First-principles data

When N_O (site 3 of 3) in Na3InP2O8 in C2/m, #12 (1 out of 24) is calculated with HSE06, the unit-cell edge length a is 8.702 Å, the b is 5.504 Å, the lattice constant c is 7.055 Å, the d_avg (doped site to nearest atom) is 1.647 Å and the per-atom volume change ΔV/V0 is 0.802 %.

We ran r2SCAN on Y_Ag in delafossite AgAlO2 in R-3m, #166 (1 out of 7) and found that its unit-cell edge length a is 2.892 Å, its lattice constant c is 18.80 Å, its mean dopant-site bond length (CN = 2) is 2.170 Å and its per-atom volume change ΔV/V0 is 3.139 %.